Compound  Space group  experimental value  Theory  Result
CaCuBi  P6$_{3}$mc  -  PBE  density 7.08 g/cc; energy above the lowest-energy combination of other phases 39 meV atom⁻¹; cohesive energy per atom 3.14 eV per atom; DOS at the Fermi level 0.05 per eV per atom
Cs2TeOF4  Cmcm  -  PBE  calculated smallest valence-to-conduction band separation at the same k-point 5.08 eV
RbNaTe  P4/nmm  -  r2SCAN+rVV10  formation enthalpy -1.21 eV per atom
SbBO$_{3}$  Pna2$_{1}$  -  LDA  net magnetic moment μ 0.00 μB/atom
Li$_{2}$BeS$_{2}$  Pna2$_{1}$  -  PBE  formation enthalpy -1.14 eV per atom
BaSi$_{3}$P$_{4}$S  I2$_{1}$2$_{1}$2$_{1}$  -  r2SCAN+rVV10  density 3.27 g/cc; energy above the lowest-energy combination of other phases 148 meV atom⁻¹; cohesive energy per atom 4.33 eV per atom
Bi$_{2}$O$_{3}$  P$\bar{3}$m1  Bi2O3 (β, tetragonal, P-421c): band gap 2.58 eV  r2SCAN+rVV10  calculated smallest valence-to-conduction band separation at the same k-point 1.89 eV
U$_{2}$As$_{3}$Se  P4mm  -  r2SCAN  density 9.60 g/cc; energy above the lowest-energy combination of other phases 2 meV atom⁻¹; cohesive energy per atom 4.77 eV per atom; DOS at the Fermi level 0.60 per eV per atom